Compound	Symmetry	System	measured	Method	Remark	Computed smallest direct gap [eV]
antiperovskite Ca3NBi	Pm-3m	-	-	DFT-PBE	-	0.271
SnZnO2	Pm	at 4 GPa	-	HSE06+D3(BJ)	doubtful: the step to a band edge, which was taken from another method's bands, may not hold here	0.856
cotunnite (PbCl2)	Pnma	+3.6% biaxial strain in the (010) plane	unstrained PbCl2 (orthorhombic, Pnma): band gap 4.88 eV (298 K)	HSE06@PBE	doubtful: the k-points may have missed a band edge, or a crossing of bands	4.991
As6SSe4Te4	-	sheet	-	WC	-	0.966